Calculated properties

Q: What does r2SCAN give for substitutional In on an Al site near the amorphous Al2O3/amorphous InGaZnO4 interface (1.4 Å into the amorphous Al2O3 from interface 2, at a site bonded to 4 O) (remark: one site in one model; shallow levels aren't counted)?
A: The stable charge across the gap of amorphous InGaZnO4 is 0.00 e.

Q: What does r2SCAN give for O-deficient site (V_O) with added S close to the a-HfO2/a-InGaZnO4 interface (5.7 Å into the amorphous HfO2 from interface 1) (remark: one site in one model; shallow levels aren't counted; the passivant doesn't stay bonded at the defect; includes a wider rearrangement of the stack; a more oxidized form may be more stable)?
A: The stable charge across the gap of amorphous InGaZnO4 is 6 e.